Computed values

Within r2SCAN+D3(BJ)-ATM, the (100) surface of AgAlO2 [Pna21] (8.0 Å film) is found to have an electron affinity of 4.4 eV.
Within PBE0@PBE, orthorhombic lithium metasilicate (110) [No. 36] (14.0 Å film) is found to have an electron affinity of 0.9 eV.
monoclinic ordered AlP0.4As0.6 (100) [No. 5] (13.3 Å film) was studied in r2SCAN+D4, where its electron affinity equals 4.5 eV.
A two-dimensional crystal of rhombohedral germanium phosphide [No. 166] (1 layer) was studied in MS1, where its electron affinity equals 4.3 eV.
Within r²SCAN, monoclinic KAlS2 (001) [No. 15] (7.6 Å film) is found to have an electron affinity of 2.3 eV.
Within PBEsol, trigonal CsYCdBr6 (11-20) [No. 149] (3.6 Å film) is found to have an electron affinity of 2.8 eV.
The (100) surface of K3VO4 [I-42m] (13.9 Å film) was studied in HISS, where its electron affinity equals 1.4 eV.
trigonal CaTlSbCl6 (11-20) [No. 149] (10.5 Å film) was studied in HSEsol, where its electron affinity equals 3.4 eV.